First-principles data

Within PBEsol on HSE06 geometries, the (B_Mg–Va_O) defect complex in rock-salt MgO (charge 0, spin 1/2, about Cs symmetry, nucleus: Mg with 5 O at 2.04 to 2.11 Å, 3.9 Å from the atom with the most spin) (remark: the isotropic part lacks core polarization) is found to have an isotropic part of the ²⁵Mg hyperfine tensor of -26.7 MHz and an axial component b of the ²⁵Mg hyperfine tensor (A_∥ = A_iso + 2b) of -1.39 MHz.

Within r²SCAN with half a core hole, a hydroxyl's O at interstitial H (charge +1) in amorphous In-Ga mixed oxide with a molar In-to-Ga ratio of 1:2 (remark: such values missed their lab check; a learned potential made the glass; some sites aren't minima in HSE06; some sites include a lasting rearrangement of the glass) is found to have a mean O K-edge absorption threshold energy over the 10 sites coordinated to 1 In and 1 Ga (defined at 0.25 Mb, 1 eV broadening, energy axis calibrated on the measured ZnO peak) of 533.74 eV, a mean O K-edge absorption threshold energy over the 4 sites coordinated to 1 In and 2 Ga (defined at 0.25 Mb, 1 eV broadening, energy axis calibrated on the measured ZnO peak) of 534.13 eV, a 32-site mean of the normalised first moment M_1/M_0 of the O K-edge XAS (528–548 eV integration window, 1 eV broadening, calibrated against the measured ZnO peak) of 540.31 eV, an O K-edge absorption centroid (528–548 eV, 1 eV broadening, calibrated to the measured ZnO peak, minimum over 32 sites) of 539.75 eV, an O K-edge absorption centroid (528–548 eV, 1 eV broadening, calibrated to the measured ZnO peak, maximum over 32 sites) of 540.75 eV and an O K-edge centroid scatter (1σ, 32 sites) of 0.25 eV.

Within r²SCAN on r²SCAN+rVV10 geometries, a C atom (in C9H17N2Zr; bonded to 3 H and N; one of 4 alike) of reacted ZrCp(NMe2)3 (split into C9H17N2Zr (on Al and N) and C2H6N (on Al)) on bare, unpassivated (10-10) AlN (surface coverage 0.59 nm⁻²) (remark: other products may be lower) is found to have a ground-state q_Bader(C) of 0.27 e, a Q_Bader of C (final state, incl. core-hole charge) of -0.79 e, an adsorbate's uptake of Bader electrons in response to core ionisation (overstates the charge transfer) of 0.19 and a highest minus lowest initial-state C 1s core-level shift (CLS) among like atoms of 0.47 eV.

Within HISS, Si-on-C substitution near the SiO2/4H-SiC interface in polar-face model 3 (4H-SiC(0001)/SiO2, Si face, interface 1, 6.4 Å inside the SiC, site coordination 4 Si) (remark: one site in one model; the same calculation in HSE06 missed its lab check) is found to have a trap energy E_T − E_V for the +1/0 transition, with E_V of 4H-SiC of 0.52 eV.

Within transition-state theory on rev-vdW-DF2//r²SCAN+rVV10, the etch step *Zr + *OH + HI(g) → *Zr-I + H2O(g) (HI turning OH into H2O) on hydroxylated m-ZrO2(001), bridging OH 7.5 nm⁻² (1.07 nm² supercell) (remark: not checked against measurements; a barrierless path may exist; the products lie above the transition state) is found to have a log10 of the reaction rate per free site in s⁻¹ from the gas phase at 1 Torr and 600 °C of 4.0, a log₁₀[k(25 °C)/s⁻¹] for reaction from the adsorbed complex of 10.7, a log₁₀[k(250 °C)/s⁻¹] for reaction from the adsorbed complex of 11.1 and a log₁₀[k(600 °C)/s⁻¹] for reaction from the adsorbed complex of 11.3.

An O atom (bonded to 4 Zn; 3.77 Å from the defect) at interstitial H (charge -1; as H on metal; nearest metals Zn at 1.6 Å, In at 1.9 Å, Ga at 3.4 Å, Zn at 3.5 Å and Zn at 3.5 Å) in amorphous multicomponent oxide with In, Ga and Zn cations in a mole ratio of 2:1:2 was studied in r2SCAN meta-GGA (remark: such values missed their lab check; a learned potential made the glass; usually not the lowest form at this charge), where its C_Q(¹⁷O) equals 1.14 MHz and its EFG asymmetry parameter η equals 0.81.

A Ga atom (neighbours O at 1.78, 1.79 and 1.94 Å; nearest metal Ga at 2.70 Å; 1.83 Å from the defect) with the most spin in its sphere at an O vacancy with one H 2.1 Å away (charge 0; as H on metal; the missing O was bonded to 3 Ga; the metals nearest to the vacant site are Ga at 1.1 Å, Ga at 1.8 Å, Ga at 3.0 Å, Ga at 3.5 Å and Ga at 3.7 Å) in Ga2O3 (amorphous) was studied in LAK on r²SCAN geometries (remark: a learned potential made the glass; this form is never the stable one in HSE06), where its l = 0 component of the spin population in the atom's PAW augmentation sphere equals 0.054 electrons, its p spin population ρ_p inside the atom's PAW sphere equals 0.084 electrons and its d contribution to the atomic spin moment inside the PAW sphere equals 0.020 electrons.

Within r²SCAN on HSE06 geometries, the (Al_Si–N_O) defect complex in zircon-type HfSiO4 (charge +3, spin 1/2, about C1 symmetry, nucleus: Hf with 8 O at 2.00 to 2.41 Å, 3.29 Å from the atom with the most spin) is found to have a site spin magnetisation (Voronoi-cell integration) of 0.017 electrons.

the aqueous cleavage of the Si-O bond of Si(OH)3-OSO2OH (a cluster model of SiO2 in sulfuric acid) by HO2⁻ (keeping its O-O bond) (explicit solvation by 3 further H2O, 1 mol dm⁻³ etchant, by an associative mechanism) was studied in ωB97M-V/SMD//B3LYP-D4 (remark: this method missed its lab check), where its free energy of the pre-reaction complex with respect to the isolated reactants at 25 °C equals -127.7 kJ/mol, its Gibbs free energy of the first transition state (Si-O bond formation) relative to the separated reactants at 25 °C equals -90.3 kJ/mol, its Gibbs free energy of the first intermediate (adduct) relative to the separated reactants at 25 °C equals -94.1 kJ/mol, its free energy of the second transition state (2 hydrogen transfers) with respect to the isolated reactants at 25 °C equals -89.6 kJ/mol, its ΔG(IM2) relative to isolated reactants (adduct, T = 25 °C) equals -90.7 kJ/mol and its free energy of the third transition state (Si-O bond breaking) with respect to the isolated reactants at 25 °C equals -80.8 kJ/mol.

Within HSE06 hybrid DFT, an O atom (bonded to 2 Al at 1.76 to 1.79 Å and 1 Ga at 2.06 Å; 2.5 Å from the defect's centre; 1.1 Å into the amorphous Al2O3 from the interface at the Ga face (0001) of Al0.25Ga0.75N) at an O vacancy (charge +2; 3.0 Å into the amorphous Al2O3 from the interface at the Ga face (0001) of Al0.25Ga0.75N) in a stack of Al2O3 layer on the (0001) surface of Al0.25Ga0.75N (remark: one small model of the interface; the glass has partly ordered) is found to have an IAO partial charge on O in the ground state of -0.84 e.

The point defect Ru_Sn in ordered inverse spinel Zn2SnO4 in No. 91 was studied in r2SCAN meta-GGA, where its Bader charge of the Ru atom in charge state +2 equals 2.16 e, its Bader charge of the Ru atom in charge state +1 equals 2.10 e, its Bader charge of the Ru atom in charge state 0 equals 1.85 e and its Bader charge of the Ru atom in charge state -1 equals 1.51 e.

The recoil ejection of N from the surface of clean Mo(110) + 10.7 N/nm² (one trajectory with 10.2 eV imparted along the outward normal to N lying 0.33 Å below the uppermost atom and held to the surface by 3 N-Mo bonds, 0.84 nm² surface cell at 0 K) was studied in r²SCAN molecular dynamics, where its attractive force drawing N back to the surface after 47.65 fs equals 1.21 eV/Å and its attractive force drawing N back to the surface after 61.56 fs equals 0.46 eV/Å.

Within RPBE//rev-vdW-DF2, Mo(C6H6) on Si-precovered (17.7 nm⁻²), Si-terminated Mo3Si(110) (1.35 nm² surface supercell) (remark: the same calculation in rev-vdW-DF2 missed its lab check on clean surfaces; the search may have missed a lower arrangement of the layer) is found to have a reaction energy of formation from solid molybdenum, gaseous CH4 and gaseous H2 of 6.76 eV and a change in adsorbate binding energy from the clean surface (positive = weakened, negative = strengthened) of -0.05 eV.

Bi on Si's site in Si2CN4 in Aea2 was studied in G0W0@r²SCAN + r²SCAN relaxation energies (remark: spin-orbit coupling matters here, and is left out; a charge may not be stable; an unsure finite-size correction; the carriers may be the host's own; the host's gap may be too narrow; not converged with the cell's size; not checked against measurements), where its (-3/-2) CTL above the VBM equals 6.37 eV.

Within DFT (PBEsol), a single Zr adatom at a B step (with a triangular microfacet) of Ru(0001) is found to have an adsorption energy difference between the foot of the step and the terrace (step minus terrace, negative if the step is favored) of -0.733 eV.

an added Ru atom in a-La2Hf2O7 (charge state +1, E_F at midgap, averaged over the lowest-energy site of each cell) was studied in r²SCAN+rVV10 on r²SCAN geometries (remark: not checked against measurements; a learned potential made the glass; the glass settled further in some cells), where its solution energy with respect to elemental bulk Ru equals 2.51 eV and its incorporation energy relative to an isolated Ru atom equals -4.16 eV.

Gd-doped, O-deficient tetragonal Hf0.75Zr0.25O2 (P42/nmc) with Gd on 6.25% of cation sites and compensating vacancies on 1.56% of O sites (fully relaxed, single Hf23Zr7Gd2O63 SQS) was studied in r²SCAN+rVV10 (remark: this method missed its lab check), where its energy referenced to the polar Pca21 structure equals 30.5 meV per formula unit.

Within r²SCAN on HSE06 geometries, C on O's site next to Lu on Hf's site in monoclinic HfO2 in P21/c (charge +2, spin 1/2, on the O site with 3 Hf at a mean 2.08 Å, about C1 symmetry, nucleus: C with 2 O at 1.37 to 1.41 Å, 2 Hf at 2.30 to 2.50 Å and 1 Lu at 2.65 Å, part of the defect and with the most spin) (remark: in a test radical the isotropic part was over 25% off the all-electron value) is found to have an isotropic HFCC for ¹³C of 130 MHz and a dipolar part of the ¹³C hyperfine interaction, (A∥ − A_iso)/2 of 61.7 MHz.

Within HSE06+D3(BJ), H_i near the a-HfO2/1L-WS2 interface (a-HfO2 side, 4.3 Å from interface 1, nearest neighbors 1 Hf and 1 O (q = +1), 2 Hf (q = -1)) (remark: one site in one model; one charge is only metastable; this method missed its lab check; includes rebonding) is found to have a vertical level for charge 0 → +1 above the VBM of monolayer WS2 of -0.22 eV, a relaxation energy after the vertical transition from charge 0 to +1 of 4.59 eV and a configuration-coordinate difference ΔQ between the +1 and 0 charge states of 5.0 amu^½ Å.

a Si dangling bond with two Ge back bonds and one O back bond near the interface between a HfO2/SiO2 stack and Si0.75Ge0.25(001) strained to the Si lattice constant (0.4 Å into the Si0.75Ge0.25 from interface 4, the lower (001) face of Si0.75Ge0.25 against SiO2, total charge 0, reaction: Si• + HF → Si-F + H) was studied in RPBE (remark: one path at one site in one model; the released atom ends up bonded, not free; an end point may not be fully relaxed; the path dips below its start; not checked against measurements), where its reaction energy ΔE_r (E_FS − E_IS) equals -1.03 eV.

Within HSE06+D3(BJ)//r²SCAN+rVV10, cluster of 4 Sn atoms on freestanding single-layer MoS2 with one S vacancy per 16 top-layer S sites (lowest-energy geometry found, no chemical reaction with the support) (remark: the same calculation in r2SCAN+rVV10 missed its lab check; each separated part has a vacancy of its own; the flat form isn't level) is found to have an energy per atom to break the cluster up completely into isolated adatoms on the surface of -0.69 eV and a fragmentation energy into adsorbed clusters of 2 and 2 atoms of -1.12 eV.

Within r2SCAN meta-GGA, the 12 In atoms in amorphous In-Ga-Zn oxide (In:Ga:Zn = 1:4:1) (defect-free, quenched sample 7) (remark: not checked against measurements; a learned potential made the glass) is found to have an rms deviation of per-atom initial-state In 1s shifts from their mean of 0.35 eV, a minimum initial-state ΔBE(In 1s) referenced to the average BE of -0.44 eV and a maximum initial-state In 1s CLS (site BE minus the atoms' mean BE) of 0.67 eV.

Within r²SCAN + T-matrix and Boltzmann transport, the point defect P_i in alpha-Al2O3 in No. 167 (direction-averaged, q = -1, n_def = 1e20 cm⁻³, carrier-phonon scattering not included) (remark: this method missed its lab check on dopants that give free carriers; the defect's scattering is probably a little low) is found to have a 300 K lattice thermal conductivity with phonon MFPs boundary-limited to 20 nm of 9.45 W/mK, a 300 K lattice thermal conductivity with phonon MFPs boundary-limited to 100 nm of 13.8 W/mK and a 300 K lattice thermal conductivity with phonon MFPs boundary-limited to 1000 nm of 19.9 W/mK.

Within r²SCAN+rVV10, the ligand transfer F* + Sn(acac)2 → acac* + SnF(acac), which hands acac to a top Y atom (originally bonded to 8 F) on (010)-oriented YF3 surface (surface unit cell of 1.66 nm²) (remark: this method missed its lab check on barriers; a lower path may exist) is found to have a forward barrier measured from an intermediate of 0.43 eV, a ΔE_TS (relative to the separated reactants) of -1.03 eV and a reverse reaction barrier with the products still adsorbed of 0.48 eV.

The (B_Si–Te_Si) defect complex in diamond cubic Si (charge 0, spin 1/2, about Cs symmetry, nucleus: Si with 4 Si at 2.36 Å, 4.5 Å from the atom with the most spin) was studied in HSE06 hybrid DFT (remark: the cell is far too small for this state; sensitive to the k-mesh; the isotropic part lacks core polarization), where its ²⁹Si HFC A_xx (principal value of smallest magnitude) equals -19.1 MHz, its ²⁹Si A-tensor principal component of second-largest magnitude equals -19.4 MHz and its largest-magnitude principal value of the ²⁹Si hyperfine tensor equals -19.5 MHz.

The (Al_Ge–Si_Ge) defect complex in hexagonal GeO2 (charge -1, C1 symmetry, local vibrational mode: the 3rd highest of 11) was studied in PBEsol at r²SCAN's lattice (remark: its lab check passed, but had no case like this; may lie within the host's longitudinal optical band), where its vibrational frequency in the harmonic approximation equals 967 cm⁻¹.

Within PW6B95-D3(BJ)//ωB97X-D3(BJ), the gas-phase silylation Cu(dmap)2 + SiH2Cl2 → Cu(SiHCl2)(dmap) + Hdmap (Hdmap: 1-dimethylamino-2-propanol, dmap: 1-dimethylamino-2-propoxide) (remark: not checked against measurements) is found to have a transition-state enthalpy at 298 K relative to the separated reactants, doublet path, step 1 of 2 of 31.2 kJ/mol.

Vacancy-mediated migration of Be in Ti in No. 194 (Ti-site substitutional–vacancy pair, vacancy also on the Ti site) was studied in r2SCAN meta-GGA (remark: not checked against measurements), where its migration energy in the (001) plane equals 1.07 eV, its upper bound on the migration barrier for three-dimensional diffusion equals 1.28 eV, its highest transition-state energy among the impurity hops, referenced to the ground-state impurity–vacancy complex equals 1.07 eV and its vacancy–solute binding energy, positive for attraction equals 0.04 eV.

Within HSE06 on r²SCAN geometries, an O atom (bonded to 2 In and 1 Ga at 1.83 to 2.12 Å) in amorphous In-Ga oxide (In:Ga = 2:1) (defect-free, quenched sample 6) (remark: such values missed their lab check; a learned potential made the glass) is found to have a C_Q(¹⁷O) of 5.57 MHz.

Within r²SCAN with a full core hole, an O atom (neighbours Ga at 1.85 Å (which has 4 O), Ga at 1.86 Å (4 O), In at 2.19 Å (6 O)) in amorphous multicomponent oxide with In, Ga and Zn cations in a mole ratio of 4:2:3 (pristine, quenched model 5, 1 eV broadening, energies calibrated against the measured ZnO peak) (remark: not checked against measurements; a learned potential made the glass) is found to have an O K-edge σ_abs at peak 1 of 3 of 0.95 Mb, a σ_peak (O K-edge, 2nd of 3 peaks) of 1.13 Mb and a photoabsorption cross-section σ at the 3rd of 3 O K-edge peaks of 0.95 Mb.

An ordered monolayer of the carboxylic acid C13H26O2 (R-COOH → RCOO* + H*, R = dodecyl, H* on a surface anion) on pristine (110) face of RuO2 (molecules packed at 5.1 per nm², 2 to a cell) was studied in optB88-vdW on rev-vdW-DF2 geometries (remark: not checked against measurements; r2SCAN+rVV10's magnetism here may be an artefact; noisy by about 0.05 eV), where its substrate work function before coating equals 5.75 eV.

an isolated slab with 8 metal-atom layers built from bulk P21/c Hf0.5Zr0.5O2 in the (110) orientation (alternating planes of hafnium and zirconium, uptake of 1 NH3 per 38 Å² cell on each face) was studied in r²SCAN+rVV10 (remark: not checked against measurements; sensitive to the arrangement of H), where its cation interlayer relaxation Δd_7,8 vs. bulk (counted from the higher-E_vac surface) equals -15.6 %.